compound  space group  theory  reflectivity for light of wavelength 450 nm [%]  reflectivity for light of wavelength 550 nm [%]  reflectivity for light of wavelength 633 nm [%]  reflectivity for light of wavelength 650 nm [%]
LaSnS  P4/nmm, #129  r2SCAN+rVV10  34  35  45  49
ZrRh₅Ga₄  P4/mmm, #123  r²SCAN  47  49  52  52